Simulation summary

1. amorphous InGaZnO4, interstitial H (charge 0; as H on metal; nearest metals Zn at 2.0 Å, Ga at 2.5 Å, Zn at 2.6 Å, Ga at 2.8 Å and Ga at 3.2 Å): HSE06 on r2SCAN geometries (remark: not checked against measurements; a learned potential made the glass; the structure isn't a minimum in HSE06; this form is never the stable one in HSE06) rms width of the whole ESR spectrum from In, Ga and H hyperfine coupling 20.9 mT, standard deviation of the full EPR spectrum due to In, Ga and H hyperfine splittings excluding the largest-contributing nucleus 4.7 mT, unpaired-spin participation ratio relative to the cell size (about 170 atoms) 0.022